First-principles data

- ZnGaPO [Pca2₁]: SevenNet-l3i5 (machine-learned potential) Hill-averaged shear modulus GH 32.55 GPa, isotropic Young's modulus in the Voigt–Reuss–Hill (VRH) scheme 86.36 GPa, Poisson's ratio νH in the Hill approximation 0.327, vL (polycrystal) 5.194 km s⁻¹, polycrystalline transverse sound velocity 2.635 km s⁻¹, Debye temperature ΘD from the average sound velocity 348.1 K
- NbPtAl [F-43m]: PBEsol Hill-averaged shear modulus GH 78.04 GPa, isotropic Young's modulus in the Voigt–Reuss–Hill (VRH) scheme 204.5 GPa, elastic stiffness constant C11 261.1 GPa, elastic stiffness constant C12 138.5 GPa, elastic stiffness constant C44 91.70 GPa, Poisson's ratio νH in the Hill approximation 0.310